## MnAu₂Ag₆ (P1̄), uniaxially strained by -1% along [100]
SevenNet-l3i5 (machine-learned potential) results
E_strain: 0.157 meV/atom
axial stress under uniaxial loading (tensile positive): -0.281 GPa

## orthorhombic molybdenum hexafluoride, +1.5% uniaxial deformation along [001], cell otherwise fixed
rev-vdW-DF2 results
E_strain: 0.117 meV/atom
axial stress under uniaxial loading (tensile positive): 0.260 GPa